- amorphous SiO2 with 4.1 Si-CH3 per nm², band of the umbrella of CH3 bonded to Si (6 modes per cell), 1.5 nm² cell: DFT (PBEsol) (remark: not checked against measurements; one small patch, and a learned potential made the glass; rough, from few k-points) sum of the two in-plane components of the infrared intensity per cell 190 km/mol
- bare p(2x2) Si(100) slab with buckled Si–Si dimers, band of the rock of CH3 bonded to C (mixed with the C-C stretch of CH3 bonded to C; rock of CH3 bonded to N; the 4th highest in wavenumber of 4 such; 2 modes per cell) at the reacting site after the step Hf(NEtMe)4 → Hf(NEtMe)3* + NEtMe*, 1.2 nm² cell: DFT (PBEsol) (remark: not checked against measurements; the product may have lower forms) out-of-plane IR intensity per cell 14 km/mol
- amorphous Si3N4 with 4.3 NH2/nm² and 4.3 NH/nm², band of the Si-N stretch of NH bonded to two Si (mixed with the rock of NH2 bonded to Si; bend of NH bonded to two Si; one mode per cell), 1.2 nm² cell: r2SCAN+rVV10 (remark: not checked against measurements; one small patch, and a learned potential made the glass; less sure, as it couples to atoms that were held) out-of-plane IR intensity per cell 0.6 km/mol